Task: estimate the rev-vdW-DF2 result for O3 adsorbed on the Ir(211) surface with 1.6 preadsorbed EtCp ligands per nm² (lateral cell area: 1.82 nm²) (remark: includes a transfer of charge that depends on the cell, and is probably overstated; an adsorbed state may be short-lived; only a state on top of the layer, and a chemisorbed one may have been missed; it may split as it lands).
Answer: longest O-O bond length within the adsorbate 1.33 Å